Computed values

bcc W(110)/W(110) interface with 7 × 10¹⁴ F atoms/cm² between the two sides, listed from the bottom up, close-packed rows parallel / PBEsol + SOC + Landauer transport (remark: the same calculation in r2SCAN missed its lab check on sharp joins of pure metals; an idealized interface) / Sharvin-corrected specific resistance 1.27 fΩ m² / average electron reflection coefficient 48.7 % / Landauer–Büttiker conductance per unit area 0.3829 ×10¹⁵ S/m²
the Σ3 (110)/(114)[1-10] asymmetric tilt grain boundary in fcc Ir / PBEsol + Landauer transport (remark: the same calculation in r2SCAN missed its lab check) / Sharvin-corrected specific resistance 0.374 fΩ m² / mean electron reflectance with the (110) grain as the incident side 42.9 % / mean electron reflectance with the (114) grain as the incident side 43.8 % / Landauer–Büttiker conductance per unit area 1.160 ×10¹⁵ S/m²